Simulation summary

| Crystal | Case | Method | Partial charge of the reacting Ti atom at the transition state from Bader analysis [e] | Partial charge of the reacting H atom at the transition state from Bader analysis [e] |
|---|---|---|---|---|
| bare (100) face of TiN | reaction triazole → C2H2N3* + H* (by N-H scission, with the H going to the surface's N; triazole = 1,2,4-triazole), 1.16 nm² cell | r2SCAN+rVV10 | 1.91 | 0.51 |